Simulation summary

According to ωB97X-D3(BJ), the initial complex of NiHCl with BH3 on the gas-phase ligand-exchange pathway to NiH2 + BH2Cl (S = 1) has a B-Cl internuclear distance for the bond formed in going from reactants to products of 3.99 angstrom and a MBO(B–Cl) for the bond formed during the reaction of 0.05.